First-principles data

## HfZrN2 (P4/mmm), +1% uniaxial strain along [100]
GGA-PBEsol results
remark: without LO-TO splitting
highest optical phonon frequency at Γ: 522 cm-1

## HfN (P-6m2, hexagonal)
r²SCAN results
formation enthalpy: -1.58 eV atom⁻¹
experimental value: HfN (Fm-3m): formation enthalpy -368.84 kJ/mol (298 K)

## C2Si7Sn3 (P3m1, trigonal), at 2 gigapascals
PET-OMAD-S (machine-learned potential) results
V/N: 20.3 A^3/atom

## AlN2Sc (Fd-3m, cubic)
DFT-LDA results
formation enthalpy: -1.90 eV atom⁻¹